The recoil ejection of Cl from the surface of H-terminated Si(111) (one H per surface Si) after addition of 0.9 HCl per nm² (primary knock-on atom Cl, 0.15 Å deeper than the outermost atom, 1 Cl–Si bond to the slab, directed along the normal toward vacuum, 1.15 nm² cell, 0 K) was studied in HSE06 on r2SCAN geometries (remark: the same calculation in r2SCAN missed its lab check on differences between elements' cohesive energies), where its energy cost of removing a neutral chlorine atom with all atomic positions fixed equals 4.16 eV. Within HSE06 on r2SCAN geometries, the recoil ejection of O from the surface of bare α-quartz SiO2(0001), closed by siloxane bridges (kick along the outward normal to the O atom, which has 2 O-Si bonds to the surface and is outermost, 1.44 nm² cell at 0 K) (remark: not checked against measurements) is found to have an energy cost of removing a neutral oxygen atom with all atomic positions fixed of 8.78 eV. The recoil ejection of O from the surface of rearranged form of bare monoclinic HfO2(001) (kick 25° from the outward normal at a random open azimuth to the O atom, which has 2 O-Hf bonds to the surface and is outermost, 1.06 nm² cell at 0 K) was studied in RPBE on r2SCAN geometries (remark: not checked against measurements), where its energy cost of removing a neutral oxygen atom with all atomic positions fixed equals 9.10 eV. The recoil ejection of GeH2 from the surface of Si0.5Ge0.5(100)-(2×1):H surface (initially one H per dimer atom) with HF added at a coverage of 3.3 nm⁻² (recoil group: whole GeH2, direction: outward normal, Ge-Si bonds to surface: 2, depth of group's Ge below highest atom: 3.16 Å, cell: 1.22 nm², temperature: 0 K) was studied in r2SCAN+rVV10 on r2SCAN geometries (remark: not checked against measurements), where its E_removal (neutral GeH2 to infinite separation, unrelaxed) equals 4.79 eV. The recoil ejection of H from the surface of NH2/NH-terminated β-Si3N4(0001) (6.0 and 6.0 nm⁻², respectively) (T = 0 K, cell area A = 1.50 nm², outward recoil ⊥ surface, outermost H bound to 1 surface N) was studied in r2SCAN+rVV10 on r2SCAN geometries (remark: not checked against measurements), where its energy cost of removing a neutral hydrogen atom with all atomic positions fixed equals 4.92 eV. The recoil ejection of O from the surface of initially bare TiN(100), then modified (N replaced by O: 8.4 per nm²) (outward normal impulse on the oxygen atom, bound to the surface via 5 titanium neighbors and recessed 0.18 Å from the highest atom, 0.71 nm² simulation cell at 0 K) was studied in PBEsol on r2SCAN geometries (remark: not checked against measurements), where its energy cost of removing a neutral oxygen atom with all atomic positions fixed equals 8.89 eV.